First-principles data

With PBEsol on HSE06 geometries, we obtain for Co on In's site in bixbyite In2O3 [Ia-3] (charge +1, spin 1/2, on the In site with 6 O at a mean 2.18 Å, about S6 symmetry, nucleus: In with 6 O at 2.14 to 2.23 Å, 6.35 Å from the atom with the most spin, mean of 6 alike) an indium-115 quadrupole coupling constant eQV_zz/h of -101 MHz and a site spin magnetisation (Voronoi-cell integration) of 0.000 electrons.
Calculations on N at an interstitial site in indium gallium zinc oxide (InGaZnO4) [P2/m] (Ga and Zn ordered in rows, charge +1, spin 1, about Cs symmetry, nucleus: In with 5 O at 2.09 to 2.26 Å and 1 N at 2.26 Å, 2.26 Å from the atom with the most spin, mean of 2 alike) with r2SCAN on HSE06 geometries (remark: this charge is never the stable one) yield an indium-115 quadrupole coupling constant eQV_zz/h of 171 MHz and a site spin magnetisation (Voronoi-cell integration) of 0.028 electrons.